First-principles data

InGaAlAs3(010) surface (space group Cm), d_slab = 4.1 Å
functional: PET-OMat-S (machine-learned potential)
surface energy γ: 0.45 J/m^2

RbTlO(100) surface (space group P4/nmm), d_slab = 5.1 Å
functional: SevenNet-l3i5+D3(BJ) (machine-learned potential)
surface energy γ: 0.21 J/m^2

Cu2Zn(100) surface (space group I4/mmm), d_slab = 6.6 Å
functional: DFT-PBE
remark: doubtful: it includes the strain energy of another functional's geometry
surface energy γ: 1.38 J/m^2

B2Te5(100) surface (space group I4/m), d_slab = 11.5 Å
functional: PET-OMAD-S+D3(BJ) (machine-learned potential)
surface energy γ: 0.56 J/m^2

WRuO4(100) surface (space group Cmmm), d_slab = 13.6 Å
functional: DFT-r2SCAN
surface energy γ: 1.54 J/m^2

ScAuGe (space group F-43m), (110) surface, 8.9 Å film
functional: optB88-vdW
remark: doubtful: it includes the strain energy of another functional's geometry
surface energy γ: 1.60 J/m^2

rammelsbergite (nickel diarsenide), (001) slab, d_slab = 8.9 Å
functional: PET-OMat-S (machine-learned potential)
surface energy γ: 0.96 J/m^2

chalcopyrite CdGeAs2 (space group I-42d), (110) surface, 8.4 Å film
functional: MACE-MPA-0 (machine-learned potential)
surface energy γ: 0.44 J/m^2

HfTa3(010) surface (space group Cmmm), d_slab = 9.5 Å
functional: PET-OMAD-S (machine-learned potential)
surface energy γ: 2.11 J/m^2

FePtNi2 (space group Pmmm), (110) surface, 8.4 Å film
functional: DFT (LDA)
remark: doubtful: it includes the strain energy of another functional's geometry
surface energy γ: 2.26 J/m^2

rock-salt tin antimonide(001) surface (space group Fm-3m), d_slab = 9.3 Å
functional: DFT-PBE
surface energy γ: 0.30 J/m^2

Th2Al(101) surface (space group I4/mcm), d_slab = 11.2 Å
functional: DFT-PBEsol
surface energy γ: 1.42 J/m^2

La3ScGe3(11-20) surface (space group P-6m2), d_slab = 7.0 Å
functional: PET-OMAD-S (machine-learned potential)
surface energy γ: 0.93 J/m^2

NbMn(10-10) surface (space group R-3m), d_slab = 5.2 Å
functional: DFT-PBE
remark: doubtful
surface energy γ: 1.65 J/m^2

NiAs-type zirconium monotelluride(11-20) surface (space group P6_3/mmc), d_slab = 7.4 Å
functional: DFT (LDA)
remark: doubtful: it includes the strain energy of another functional's geometry
surface energy γ: 1.17 J/m^2

CaHfO2Te(100) surface (space group I4mm), d_slab = 3.8 Å
functional: DFT-PBE
surface energy γ: 0.52 J/m^2

L1₁-ordered PtCu(10-10) surface, d_slab = 6.3 Å
functional: PW91
remark: doubtful: it includes the strain energy of another functional's geometry
surface energy γ: 1.73 J/m^2

α-titanium(0001) surface (space group P6_3/mmc), d_slab = 13.9 Å
functional: MEAM (force field)
surface energy γ: 2.03 J/m^2
measured: Ti (P63/mmc): mean surface energy 1.7 J/m²

tantalum(V) oxide(010) surface (space group Cmmm), d_slab = 6.5 Å
functional: PET-MAD-S 1.6 (machine-learned potential)
surface energy γ: 0.80 J/m^2

CoNiCu(100) surface (space group C2/m), d_slab = 6.1 Å
functional: DFT (LDA)
remark: doubtful: it includes the strain energy of another functional's geometry
surface energy γ: 2.85 J/m^2

MoP4 (space group C2/c), (001) surface, 5.4 Å film
functional: DFT-PBEsol
surface energy γ: 1.22 J/m^2

C49 TiSi2 (space group Cmcm), (001) surface, 12.5 Å film
functional: DFT-PBE
surface energy γ: 1.54 J/m^2

HfTiO4 (space group Pmma), (100) surface, 3.9 Å film
functional: DFT-r2SCAN
surface energy γ: 0.88 J/m^2

Au3Cd2(001) surface (space group C2/m), d_slab = 4.7 Å
functional: PET-OMat-S (machine-learned potential)
surface energy γ: 0.59 J/m^2

RuCoAl2(001) surface (space group P2_1), d_slab = 9.3 Å
functional: PET-OMat-S (machine-learned potential)
surface energy γ: 2.05 J/m^2

hexagonal close-packed zinc(0001) surface, d_slab = 7.2 Å
functional: DFT-PBEsol
surface energy γ: 0.51 J/m^2
measured: surface energy 0.575 J/m² (hcp, single crystal, (0001) face, cleavage)

B2 ScAg(110) surface, d_slab = 7.2 Å
functional: PW91
remark: doubtful: it includes the strain energy of another functional's geometry
surface energy γ: 1.14 J/m^2

ordered Mg0.5Cd0.5S0.5Se0.5(11-20) surface (space group R3m), d_slab = 8.3 Å
functional: WC
remark: doubtful: it includes the strain energy of another functional's geometry
surface energy γ: 0.49 J/m^2

CrCS(100) surface (space group Pmn2_1), d_slab = 5.8 Å
functional: DFT (LDA)
remark: doubtful: the cells may differ in a second way, such as a distortion that only some of them made, so their differences needn't come from the stated change
surface energy γ: 0.95 J/m^2

GeC (space group R-3m), (11-20) surface, 6.5 Å film
functional: DFT-PBEsol
remark: doubtful: it includes the strain energy of another functional's geometry
surface energy γ: 1.52 J/m^2

NiFe (space group R-3m), (10-10) surface, 5.7 Å film
functional: DFT (LDA)
remark: doubtful: it includes the strain energy of another functional's geometry
surface energy γ: 3.22 J/m^2

PtPdSi(100) surface (space group C2/m), d_slab = 6.5 Å
functional: DFT-r2SCAN
remark: doubtful: it includes the strain energy of another functional's geometry
surface energy γ: 1.22 J/m^2